Computed values

Within r²SCAN + Landauer transport, C solute at the fcc Ir Σ3 (111)[11̄0] STGB (coherent twin) (interstitial segregant, 3.12 atoms/nm² of boundary) (remark: this method missed its lab check on pure metals' clean boundaries; the solute hardly binds there; the solute's site lies off the boundary plane; may not be converged) is found to have a Δγ_GB (specific resistance change from the clean GB) of 0.0947 fΩ m², a resistance–area product (RA) of 0.193 fΩ m², a mean electron reflectance of 26.7 % and a ballistic Landauer conductance per unit area of 1.388 ×10¹⁵ S/m². N at the Σ3 (112)[11̄0] symmetric tilt grain boundary (coherent twin) in bcc W (interstitial segregant, 2.71 atoms/nm² of boundary) was studied in r²SCAN + Landauer transport (remark: this method missed its lab check on pure metals' clean boundaries; may not be converged), where its Δγ_GB (specific resistance change from the clean GB) equals 0.172 fΩ m², its resistance–area product (RA) equals 1.17 fΩ m², its mean electron reflectance equals 49.4 % and its ballistic Landauer conductance per unit area equals 0.4234 ×10¹⁵ S/m². Within PBEsol + Landauer transport, Mg at the Σ9 symmetric tilt GB in fcc Cu with boundary plane (114) and tilt axis [11̄0] (dopant on Cu site, 0.92 dopant atoms/nm²) (remark: the same calculation in r2SCAN missed its lab check on pure metals' clean boundaries; a lower structure may exist; may not be converged) is found to have a Δγ_GB (specific resistance change from the clean GB) of 0.006 fΩ m², a resistance–area product (RA) of 0.124 fΩ m², a mean electron reflectance of 12.4 % and a ballistic Landauer conductance per unit area of 0.9951 ×10¹⁵ S/m².